First-principles data

Ir₂O₃ (Pbcn, orthorhombic) | r²SCAN | computed minimum direct band gap 1.32 eV
RbNiO2 (C2/m) | r²SCAN | density 5.72 g/cc | formation energy with respect to competing phases 200 meV/atom | cohesive energy Ec 3.89 eV/atom